Formula	Symmetry	Case	experiment	Method	Remark	Result
BiAsSeTe2	R3m	sheet, 2 layers	-	PBE+D3(BJ)	doubtful	EA 4.41 eV
orthorhombic Cu2NiSn	Pmmn	(1 0 0) slab, 4.3-Å-thick slab	-	PW91	-	D(E) averaged from about 0.2 eV below to about 0.2 eV above E_F 0.671 states/eV per atom
A15 V3Ge	Pm-3n	Si substituting for Ge, 1 in 8	-	PBEsol	-	unit-cell parameter a 4.700 angstrom; average distance from the dopant site to its 12 nearest neighbors 2.593 angstrom; relative change in mean atomic volume -0.425 %
α-SnS	Pnma	sheet, 5 layers	SnS (Pnma): electron affinity = 3.65 eV (single crystal, 300 K, XPS and IPES)	r2SCAN	-	EA 3.43 eV
K3NbO8	I-42m	-	-	r2SCAN	-	calculated widest DOS gap near the Fermi level E_F 3.321 eV; calculated occupied-unoccupied gap 3.321 eV
Zr3TiSe8	-	sheet	-	HSE06	-	calculated bandgap 0.61 eV
hexagonal GaSe	P-6m2	two-dimensional crystal, 3 layers thick	GaSe (phase not stated): electron affinity = 3.35 eV	r²SCAN+rVV10	-	EA 3.91 eV
SbNbS4	P2/m	-	-	r²SCAN+D3(BJ)-ATM+SOC	doubtful: it includes the strain energy of another functional's geometry	ΔH_f -0.77 eV atom⁻¹
orthorhombic SnGeSi4	Imm2	-	-	PBE	-	unit-cell parameter a 4.029 angstrom; cell length b 4.034 angstrom; c-axis lattice parameter 17.16 angstrom; volumetric mass density 3.617 g/cm^3; average nearest-neighbor distance 2.443 angstrom; minimum pair distance r_min (H atoms omitted) 2.402 angstrom
monoclinic TiGe2O6	C2	-	-	MACE-MPA-0 (machine-learned potential)	-	mean atomic volume 16.3 Å3/atom
tetragonal Pb2TeS	P4/mmm	-	-	LDA	-	mean atomic volume 28.9 Å3/atom
C49-TiSi2	-	(0 0 1) slab, 8.9-Å-thick slab	bulk TiSi2 (C49, Cmcm): band gap = 0 eV (metallic, no gap)	PBE	-	calculated bandgap 0.00 eV
rhombohedral SiC	R-3m	(11-20) slab, 10.8-Å-thick slab	SiC (hexagonal (listed as wurtzite), P63mc): work function = 4.4 eV	r2SCAN	-	work function 4.90 eV
boehmite (HAlO2)	Cmc21	neutral H vacancy (V_H), 32-site supercell, all Δμ = 0 relative to the elemental phases	-	rev-vdW-DF2	-	energy of formation 2.99 eV
orthorhombic GaAl4P5	Imm2	-	-	MACE-MPA-0+D3(BJ) (machine-learned potential)	-	arithmetic mean of the Voigt and Reuss shear moduli 43.02 GPa; isotropic Young's modulus in the Voigt–Reuss–Hill (VRH) scheme 112.6 GPa; Poisson's ratio ν_H in the Hill approximation 0.309; Vickers hardness H_V from an empirical formula 6.496 GPa; aggregate compressional wave velocity V_P 7.538 km s⁻¹; v_t (polycrystal) 3.964 km s⁻¹
ThCr2Si2-type BaRh2As2	-	(1 0 1) slab, 7.7-Å-thick slab	-	PBEsol	-	work function 3.81 eV
orthorhombic NaBF4	-	(0 0 1) slab, 13.8-Å-thick slab	-	HSE06@PBE	-	calculated bandgap 10.07 eV
trigonal NbMoSe3Te	P3m1	neutral native Nb interstitial (Nb_i), 24-atom supercell	-	rev-vdW-DF2	doubtful: the average over energy may be far from the value at the Fermi level itself, and can even change the other way	D(E) averaged from about 0.4 eV below to about 0.4 eV above E_F 0.554 states/eV per atom
monoclinic Cd6TeS3Se2	Cm	neutral Se vacancy (V_Se) (site 1 of 2), 36-site supercell, all Δμ = 0 relative to the elemental phases	-	r²SCAN+D3(BJ)-ATM	doubtful: it includes the strain energy of another functional's geometry	energy of formation 2.80 eV
monoclinic TiMo3S6Se2	Cm	-	-	PBE+D3(BJ)	-	unit-cell parameter a 11.18 angstrom; cell length b 6.466 angstrom; c-axis lattice parameter 6.151 angstrom; volumetric mass density 5.367 g/cm^3; average nearest-neighbor distance 2.418 angstrom; conventional unit cell angle β 107.4 degrees
trigonal CdZrCSe	P3m1	(11-20) slab, 4.0-Å-thick slab	-	MACE-MPA-0 (machine-learned potential)	-	E_surf 0.52 J/m2
orthorhombic ZrTi2N3	Immm	-	-	PBE	-	ΔH_f -1.67 eV atom⁻¹
monoclinic Ba2Ni5Ge4	C2/m	(1 0 0) slab, 16.2-Å-thick slab	-	WC	doubtful: it includes the strain energy of another functional's geometry	E_surf 1.20 J/m2
orthorhombic Al2Ga2MgZnO8	Imm2	-	-	HSE06@PBE	-	calculated bandgap 5.44 eV